A (101)-oriented surface of LaMg$_3$Ru intermetallic in Pnma, no. 62 (slab: large) was studied in BEEF-vdW, on RPBE's structures, where its adsorption energy of Cl by BEEF-vdW equals -2.53 eV. The (110) surface of NdPt2Zn9 in I41/amd (slab: large) was studied in BEEF-vdW, on RPBE's structures, where its adsorption energy of Cl by BEEF-vdW equals -1.98 eV, its adsorption energy of OH by BEEF-vdW equals -1.21 eV and its adsorption energy of Cl less that of OH by BEEF-vdW equals -0.768 eV. Within BEEF-vdW, on RPBE's structures, a (0001)-oriented surface of LiNi$_2$S$_2$ (lithium nickel sulfide) in P-3m1, no. 164 is found to have an adsorption energy of Cl by BEEF-vdW of -1.69 eV. Within BEEF-vdW, on RPBE's structures, a (111)-oriented surface of CaYAl$_4$ intermetallic in F-43m, no. 216 is found to have an adsorption energy of Cl by BEEF-vdW of -2.62 eV. Within BEEF-vdW, on RPBE's structures, a (010)-oriented surface of Hf$_2$Ti$_3$C$_4$ (hafnium titanium carbide) in C2/m, no. 12 (slab: large) is found to have an adsorption energy of Cl by BEEF-vdW of -2.47 eV. Al$_7$C$_3$N$_3$ (0001) in P6$_3$mc, no. 186 was studied in BEEF-vdW, on RPBE's structures, where its adsorption energy of Cl by BEEF-vdW equals -0.96 eV. Within BEEF-vdW, on RPBE's structures, the (110) surface of VMo4Si3 in I4/mcm (slab: large) is found to have an adsorption energy of Cl by BEEF-vdW of -1.68 eV. The (112) surface of Mg7In4 in C2/m (slab: large) was studied in BEEF-vdW, on RPBE's structures, where its adsorption energy of Cl by BEEF-vdW equals -2.03 eV.